Calculated properties

According to hybrid DFT (HSE06), KScO2 in P63/mmc, no. 194 has a formation energy per atom of -2.91 eV atom⁻¹.
According to MACE-MPA-0 (machine-learned potential), ordered Hg0.5Cd0.5S0.5Se0.5 in R3m, no. 160 has a formation energy per atom of -0.40 eV atom⁻¹.